| Crystal | Space group | Theory | Remark | Formation energy [eV/atom] |
|---|---|---|---|---|
| Cd4MgSTe4 | #8 | PET-OMAD-S (machine-learned potential) | - | -0.52 |
| BaTeBr | #71 | r²SCAN | - | -2.04 |
| RbCuMnTe2 | #119 | WC | doubtful: it includes the strain energy of another functional's geometry | -0.38 |
| Cd5Se4Te | #160 | AM05 | doubtful: it includes the strain energy of another functional's geometry | -0.48 |
| Ba2IrRhNb2F2 | #115 | vdW-DF-cx | doubtful: it includes the strain energy of another functional's geometry | -1.19 |
| Hf5C3P2 | #166 | PET-OMAD-S (machine-learned potential) | - | -1.19 |
| InAl4NAs4 | #160 | r²SCAN | - | -0.46 |
| MnFePtNi5 | #38 | HSE | - | -0.36 |